{"compound": "wurtzite AlN", "space_group": "P6₃mc", "system": "complex of substitutional S on the N site and substitutional C on the N site (S_{N}–C_{N}), charge +1, spin 1/2, about Cs symmetry, nucleus: Al with 2 N at 1.84 Å, 1 C at 1.94 Å and 1 S at 2.30 Å, 1.94 Å from the atom with the most spin", "method": "r2SCAN on HSE06 geometries", "aluminum-27 nuclear quadrupole coupling eQV_zz/h [MHz]": 18.2, "spin-up minus spin-down electron count in the atom's Voronoi cell [electrons]": 0.035}